Calculated properties

Task: estimate the DD-RSH-CAM result for an Ir-for-Cd substitution in wurtzite CdSe.
Answer: q_min (lowest stable charge state) 0.00 e

Q: What does HSE06 hybrid DFT give for a Nb-for-Mg substitution in MgAl2O4 spinel (space group Fd-3m) (remark: a charge may not be stable; the carriers may be the host's own; a further charge may be stable)?
A: The q_min (lowest stable charge state) is -2 e.

Task: estimate the DD-RSH-CAM result for a Ba-for-In substitution in InAl3P4 (space group P-43m) (an ordered alloy) (remark: a further charge may be stable; this method missed its lab check).
Answer: q_min (lowest stable charge state) -1 e